According to r2SCAN+rVV10 with HSE06 band edges, Fm-3m Co2MnSi(111) on P-3m1 CaMg2As2(0001) (remark: this method failed a lab check: a barrier's change between two metals on one substrate) has a Schottky barrier to the conduction band of 0.42 eV and a Schottky barrier to the valence band of 1.43 eV.

At the r2SCAN+rVV10 with HSE06 band edges level, monolayer α-In2Se3 (tetrahedral In down) on TiSe2 (remark: this method failed a lab check: a barrier's change between two contacts, against spectra) shows a Schottky barrier to the conduction band of 1.283 eV and a Schottky barrier to the valence band of 0.255 eV.

According to r2SCAN+rVV10 with HSE06 band edges, hafnium diselenide monolayer on a ruthenium(11-20) electrode (remark: this method failed a lab check: a barrier's change between two contacts, against spectra) has a Schottky barrier to the conduction band of 0.413 eV and a Schottky barrier to the valence band of 0.723 eV.

According to r2SCAN+rVV10 with HSE06 band edges, R-3 Mo3Te4(11-20) on P-3m1 SnS2(0001) (remark: this method failed a lab check: a barrier's change between two metals on one substrate) has a Schottky barrier to the conduction band of 0.46 eV and a Schottky barrier to the valence band of 1.82 eV.

At the DFT-r2SCAN level, Ag(110)/GaAs(110) interface with Zn on the Ga site (impurity sheet density 2.2×10¹⁴ cm⁻²) (remark: an idealized interface; this method failed its lab check on Si and Ge) shows an electron SBH of 0.61 eV and a ΦBp of 0.35 eV.

At the r2SCAN with HSE06 band edges level, TaPt2 on a 4H-SiC(0001) substrate (remark: this method failed its lab check) shows a Schottky barrier to the conduction band of 1.47 eV and a Schottky barrier to the valence band of 1.67 eV.

According to r2SCAN+rVV10 with HSE06 band edges, tetragonal pentamolybdenum trisilicide (100) on cubic strontium sulfide (100) (remark: this method failed a lab check: a barrier's change between two metals on one substrate) has a Schottky barrier to the conduction band of 0.65 eV and a Schottky barrier to the valence band of 2.77 eV.

At the r2SCAN with HSE06 band edges level, Ni3Ge on a H-terminated diamond(110) substrate (remark: this method failed its lab check) shows a Schottky barrier to the conduction band of 4.88 eV and a Schottky barrier to the valence band of 0.41 eV.

According to r2SCAN with HSE06 band edges, ScNi2 on a 6H-SiC(0001) substrate (remark: this method failed its lab check) has a Schottky barrier to the conduction band of 1.18 eV and a Schottky barrier to the valence band of 1.73 eV.

According to r2SCAN+rVV10 with HSE06 band edges, antifluorite diiridium phosphide (110) on pyrochlore-type lanthanum zirconate (110) (remark: this method failed a lab check: a barrier's change between two metals on one substrate) has a Schottky barrier to the conduction band of 2.29 eV and a Schottky barrier to the valence band of 3.25 eV.

According to r2SCAN+rVV10 with HSE06 band edges, Rh(111) on SrF2(111) (fluorite structure) has a Schottky barrier to the conduction band of 3.84 eV.

At the r2SCAN with HSE06 band edges level, C49-TiSi2 on 3C-SiC(001) (remark: this method failed its lab check) shows a Schottky barrier to the conduction band of 0.45 eV and a Schottky barrier to the valence band of 1.77 eV.

According to r2SCAN+rVV10 with HSE06 band edges, h-BN monolayer on a titanium disulfide electrode has a Schottky barrier to the conduction band of 4.766 eV and a Schottky barrier to the valence band of 0.855 eV.

At the r2SCAN+rVV10 with HSE06 band edges level, cubic LaRh2(110) on orthorhombic calcium titanate (100) (remark: this method failed a lab check: a barrier's change between two metals on one substrate) shows a Schottky barrier to the conduction band of 0.20 eV and a Schottky barrier to the valence band of 3.72 eV.

At the r2SCAN with HSE06 band edges level, strontium monosilicide on a silicon(001) substrate, with W segregated at the interface (remark: this method failed its lab check) shows a Schottky barrier to the conduction band of 0.47 eV and a Schottky barrier to the valence band of 0.65 eV.

According to r2SCAN with HSE06 band edges, ScGa2 on a Ga2AsP(110) substrate (remark: this method failed its lab check) has a Schottky barrier to the conduction band of 0.98 eV and a Schottky barrier to the valence band of 0.83 eV.

According to r2SCAN with HSE06 band edges, diiron arsenide on a zinc oxide (000-1) substrate (remark: this method failed its lab check) has a Schottky barrier to the conduction band of 0.27 eV and a Schottky barrier to the valence band of 2.23 eV.

According to r2SCAN+rVV10 with HSE06 band edges, monolayer WS2 on HfTe2 (remark: this method failed a lab check: a barrier's change between two contacts, against spectra) has a Schottky barrier to the conduction band of 1.047 eV and a Schottky barrier to the valence band of 1.019 eV.

At the r2SCAN with HSE06 band edges level, YIn3 on a 4H-SiC(000-1) substrate (remark: this method failed its lab check) shows a Schottky barrier to the conduction band of 2.82 eV and a Schottky barrier to the valence band of 0.31 eV.

According to r2SCAN+rVV10 with HSE06 band edges, inverse perovskite Ti3InN(100) on tetragonal HgCdTe2(001) [zincblende (100)] (remark: this method failed a lab check: a barrier's change between two metals on one substrate) has a Schottky barrier to the conduction band of -0.31 eV and a Schottky barrier to the valence band of 0.74 eV.

According to r2SCAN+rVV10 with HSE06 band edges, cubic V3Sb(110) on cubic aluminum phosphide (110) (remark: this method failed a lab check: a barrier's change between two metals on one substrate) has a Schottky barrier to the conduction band of 0.57 eV and a Schottky barrier to the valence band of 1.70 eV.

At the r2SCAN with HSE06 band edges level, Ni3Sn4 on a Cd2SeTe(001) substrate (remark: this method failed its lab check) shows a Schottky barrier to the conduction band of 0.18 eV and a Schottky barrier to the valence band of 0.92 eV.

At the r2SCAN with HSE06 band edges level, Pt3In on Si(111) (remark: this method failed its lab check) shows a Schottky barrier to the conduction band of 0.73 eV and a Schottky barrier to the valence band of 0.39 eV.

At the r2SCAN+rVV10 with HSE06 band edges level, tetragonal molybdenum dioxide (001) on cubic strontium fluoride (111) (remark: this method failed a lab check: a barrier's change between two metals on one substrate) shows a Schottky barrier to the conduction band of 2.85 eV and a Schottky barrier to the valence band of 6.22 eV.